DFT results

Compound, Symmetry, Theory, Absorption of a small sphere in water (400 to 700 nm) [μm²/μm³], Absorption of a small sphere in water (700 to 1350 nm) [μm²/μm³]
BaAgO2, P4/mmm, DFT (r2SCAN), 25, 16
Ag4ZnGa5, C2/m, DFT (r2SCAN), 12, 2.3
Ca2AgZn, Amm2, DFT (r2SCAN), 39, 4.5
UAuSi, P-6m2, DFT (r2SCAN), 16, 5.4
HfRhIrZn, F-43m, DFT (r2SCAN), 17, 4.2
Hf3NiPd2Al3, P-62m, DFT (r2SCAN), 13, 3.8
Hf4NbIr3, I4/mmm, DFT (r2SCAN), 11, 4.2
YMg3Pd4, P4/mmm, DFT (r2SCAN), 29, 3.7
Mn2N, P42/mnm, DFT (r2SCAN), 16, 4.5
Ag3O, P21/m, DFT (r2SCAN), 18, 9.8
EuTl3, Pm-3m, DFT (r2SCAN), 20, 2.2
ScIrPdSn, F-43m, DFT (r2SCAN), 15, 10